Simulation summary

Compound & Space group & Case & Method & Theoretical lowest direct band-gap energy E$_{dir}$ [eV] & observed \\
\hline
GeTiO$_{3}$ & R-3, #148 & -3% isotropic strain within the (0001) plane & GW (G0W0 from PBE) & 3.122 & - \\
wurtzite MgTe & P63mc & +0.5% biaxial strain in the (0001) plane & revPBE & 2.440 & unstrained MgTe (β, wurtzite, P63mc): band gap = 3.49 eV (direct) \\